bare TiN(100), MoF6 adsorbed on a full inhibitor layer of butanethiol (bound by BuSH → C4H9S* + ½ H2; 5.6 per nm²), less one molecule per cell,, 1.78 nm² cell
functional: rev-vdW-DF2//r2SCAN+rVV10
remark: not checked against measurements; it binds more strongly between the inhibitors; the adsorbed precursor is ionized, so this holds only at about one per cell; the reference layer relaxed to a lower form
molecular adsorption energy (negative if bound): -0.90 eV

amorphous Si3N4 with 4.3×10¹⁴ cm⁻² NH2 and 4.3×10¹⁴ cm⁻² NH, bis(ethylcyclopentadienyl)ruthenium adsorbed on a full inhibitor layer of butylamine (bound by BuNH2 → C4H11N*; 1.7 per nm²), less one molecule per cell,, in-plane cell area 1.16 nm²
functional: r2SCAN+rVV10
remark: not checked against measurements; one patch of a glass that a learned potential made; the slab has a lower form
molecular adsorption energy (negative if bound): -1.05 eV

dried a-SiO2 with strained, exposed Si sites and 1.4 free OH/nm², PCl3 adsorbed, in-plane cell area 1.45 nm²
functional: ωB97M-V//r2SCAN+rVV10
remark: not checked against measurements; one patch of a glass that a learned potential made; the slab has a lower form
molecular adsorption energy (negative if bound): -0.66 eV

bare W(110), HfCl4 adsorbed on a full inhibitor layer of 1,3-dimethylimidazol-2-ylidene (bound by IMe → C5H7N2* + ½ H2; 3.4 per nm²), less one molecule per cell,, 1.48 nm² cell
functional: optB88-vdW//r2SCAN+rVV10
remark: not checked against measurements; a better pose may have been missed
molecular adsorption energy (negative if bound): -0.77 eV

amorphous HfO2 with 6.7 OH/nm², dimethylbis(methylcyclopentadienyl)hafnium adsorbed on a full inhibitor layer of aniline (bound by aniline + OH* → C6H6N* + H2O; 4.2 per nm²), less one molecule per cell,, in-plane cell area 1.19 nm²
functional: ωB97M-V//r2SCAN+rVV10
remark: not checked against measurements; one patch of a glass that a learned potential made
molecular adsorption energy (negative if bound): -0.98 eV

hydroxylated monoclinic ZrO2 (-111) surface with a bridging OH density of 4.5 nm⁻², tetrakis(dimethylamido)hafnium adsorbed on a full inhibitor layer of acetylacetone (enol) (bound by Hacac + OH* → C5H7O2* + H2O; 3.0 per nm²), in-plane cell area 1.33 nm²
functional: r2SCAN+rVV10
remark: not checked against measurements
molecular adsorption energy (negative if bound): -0.61 eV

clean (110) facet of Mo, Mo(CO)6 adsorbed, in-plane cell area 1.12 nm²
functional: rev-vdW-DF2//r2SCAN+rVV10
remark: this method missed its lab check on desorption; the adsorbed molecule has a nearly broken bond
molecular adsorption energy (negative if bound): -4.77 eV

clean (0001) facet of Ru, trichloro(cyclopentadienyl)hafnium adsorbed on a full inhibitor layer of acetic acid (bound by AcOH → C2H3O2* + ½ H2; 7.6 per nm²), in-plane cell area 1.57 nm²
functional: optB88-vdW//r2SCAN+rVV10
remark: not checked against measurements
molecular adsorption energy (negative if bound): -0.56 eV

amorphous Al2O3 with 7.2 OH/nm², dicarbonyl(methylcyclopentadienyl)(nitrosyl)molybdenum adsorbed on a full inhibitor layer of aniline (bound by aniline + OH* → C6H6N* + H2O; 4.5 per nm²), in-plane cell area 1.11 nm²
functional: r2SCAN+rVV10
remark: not checked against measurements; one patch of a glass that a learned potential made; the slab has a lower form
molecular adsorption energy (negative if bound): -0.59 eV

clean (111) facet of Cu, butylamine adsorbed, in-plane cell area 0.88 nm²
functional: r2SCAN+rVV10
molecular adsorption energy (negative if bound): -1.23 eV